{"formula": "clean Ru(0001)", "case": "reaction Ta(NtBu)(NMe2)3 → Ta(NMe2)3* + NtBu* (Ta(NtBu)(NMe2)3 = (tert-butylimido)tris(dimethylamido)tantalum), A = 1.01 nm² per cell", "xc": "rev-vdW-DF2//r²SCAN+rVV10", "remark": "not checked against measurements", "reaction energy from the separated reactants to the adsorbed products [eV]": -3.16}